Mo [No. 229], interstitial-interstitial C–N complex, 2.51 Å pair in a 108-site cell, first shells of 6 Mo for C and 4 Mo for N, 1 host atom common to both by PBEsol on rescaled r2SCAN geometries (remark: not checked against measurements; the interaction reaches far, so further shells and periodic images may matter) → binding energy (positive if they attract) -0.601 eV
Ru [P63/mmc], Ti-N pair (Ti on Ru's site and interstitial N), 96-site supercell, 1.98 Å apart, sharing 4 host neighbours, N beside 5 Ru by PBEsol on rescaled r2SCAN geometries (remark: not checked against measurements) → binding energy (positive if they attract) 0.924 eV